With r2SCAN+rVV10, we obtain for RbAmI6 (P-1) a total magnetic moment per atom of 0.75 μB per atom.
Calculations on trigonal InNiAgF6 (P-31c) with r2SCAN+U yield a total magnetic moment per atom of 0.00 μB per atom.